monoclinic Pb2SiGe3 (Cm) (on the lattice of Sn2SiGe3) was studied in DFT-HSE06, where its average DOS within approximately ±0.2 eV of the Fermi level equals 0.020 states/eV per atom. Within MGGAC, trigonal Mo3S4Se2 (P3m1) is found to have an average DOS within approximately ±0.2 eV of the Fermi level of 0.424 states/eV per atom. Within WC+SOC, cubic Ag3Ga (Pm-3m) (+0.8% biaxial strain in the (111) plane) is found to have an average DOS within approximately ±0.2 eV of the Fermi level of 0.323 states/eV per atom and an avg. Fermi velocity v_F of 11.07 10⁵ m/s. Within DFT-PBEsol, orthorhombic HfTiSi (Fmmm) is found to have an average DOS within approximately ±0.2 eV of the Fermi level of 0.509 states/eV per atom, a G_Hill of 100.6 GPa, a Young's modulus (Voigt–Reuss–Hill average) of 245.4 GPa, a ħω_p (directional average) of 3.112 eV, a ⟨ρλ⟩ (orientational average) of 19.29 10⁻¹⁶ Ω m² and a polycrystalline Poisson's ratio ν (Hill average) of 0.219. Within AM05, cubic Cs2WBr6 (Fm-3m) (remark: doubtful: a missing or small moment may come from starting with too little spin, or none) is found to have an average DOS within approximately ±0.2 eV of the Fermi level of 1.239 states/eV per atom. InAl3N3As (R3m) was studied in DFT-r2SCAN, where its average DOS within approximately ±0.2 eV of the Fermi level equals 0.115 states/eV per atom. Within HSE12, Ti2V3Pd (R-3m) (on the lattice of Ti2V3Ni) is found to have an average DOS within approximately ±0.2 eV of the Fermi level of 0.502 states/eV per atom. trigonal Sn2GeSi (P3m1) was studied in DFT-HSE06, where its average DOS within approximately ±0.2 eV of the Fermi level equals 0.146 states/eV per atom.